Calculated properties

rhombohedral Sr3Sc(BO3)3 [R-3] | HSE06 | calculated band gap 6.7 eV
AlB2-type manganese diboride | r2SCAN | quadrupole coupling size (B) 1.08 MHz | highest NQR line (B) 0.539 MHz